Computed values

A (100) film of TiCo2Al2 (about 11 Å thick) was studied in r²SCAN, where its magnetization M equals 0.48 μB per atom.

Within HSE06, the (100) surface of BaMnP (P4/nmm) (9.4 Å film) is found to have a magnetization M of 0.86 μB per atom.

a (11-20)-oriented CuMgNaF6 surface (#149) (7.7 Å film) was studied in r2SCAN+rVV10 (remark: doubtful: the run may have ended in a false, metastable or unconverged electronic or spin state), where its magnetization M equals 0.07 μB per atom.

a (100)-oriented Pt2CoHf surface (#139) (3.9 Å film) was studied in PBEsol (remark: doubtful), where its magnetization M equals 0.34 μB per atom.

Within PBEsol, a (001)-oriented CmAs surface (#225) (11.6 Å film) is found to have a magnetization M of 3.49 μB per atom.

A (110)-oriented film of Mn3Ta2Hf (about 9 Å thick) was studied in r²SCAN, where its magnetization M equals 0.55 μB per atom.

a (001)-oriented NiCoSi surface (#62) (3.5 Å film) was studied in TM, where its magnetization M equals 0.35 μB per atom.

Within rVV10, VSnS4 (Pmn21) is found to have a magnetization M of 0.12 μB per atom.

a (110)-oriented triclinic cupric tungstate surface (#2) (6.9 Å film) was studied in HISS (remark: not the ground state), where its magnetization M equals 0.17 μB per atom.

Within r²SCAN, the (100) surface of LaFe2AlO6 (Imm2) (8.4 Å film) is found to have a magnetization M of 1.00 μB per atom.

Ni4FeZr (#216) was studied in r²SCAN, where its magnetization M equals 0.69 μB per atom.

a (100)-oriented RuCs4O4 surface (#87) (12.8 Å film) was studied in HISS (remark: not the ground state), where its magnetization M equals 0.22 μB per atom.

Within r²SCAN, LiVSi2O6 (C2/c) is found to have a magnetization M of 0.20 μB per atom.

Within LDA, IrCs4S3O (#1) (remark: not the ground state; doubtful: the smearing may have much effect on the result) is found to have a magnetization M of 0.24 μB per atom.

a (110)-oriented AgNiPt4 surface (#123) (5.8 Å film) was studied in r²SCAN, where its magnetization M equals 0.30 μB per atom.

a (10-10)-oriented AlFe3Y2 surface (#194) (13.4 Å film) was studied in r²SCAN, where its magnetization M equals 1.10 μB per atom.

AlPt2Mn (#123) was studied in PBEsol (remark: not the ground state), where its magnetization M equals 1.06 μB per atom.

Within r²SCAN, the (001) surface of Cu4MnTe4 (I-42m) (11.8 Å film) is found to have a magnetization M of 0.38 μB per atom.

a (100)-oriented CrTiN surface (#129) (7.3 Å film) was studied in PBEsol (remark: doubtful), where its magnetization M equals 0.19 μB per atom.

The (11-20) surface of TlMnAsI6 (P312) (3.7 Å film) was studied in HSE06, where its magnetization M equals 0.56 μB per atom.

Within r2SCAN+D3(BJ), a sheet of Cr2Te2BrI (Pmm2) (2 layers) is found to have a magnetization M of 1.02 μB per atom.

Within r²SCAN, the (100) surface of MnRh5Cu2 (I4/mmm) (9.4 Å film) (remark: doubtful) is found to have a magnetization M of 0.31 μB per atom.

Mg4Co (C2/c) was studied in LDA, where its magnetization M equals 0.15 μB per atom.

Within PBEsol, a (101) film of Hf2Ni2Ga (about 12 Å thick (on the ordered crystal's own axes), with Fe for the outermost Ni) is found to have a magnetization M of 0.09 μB per atom.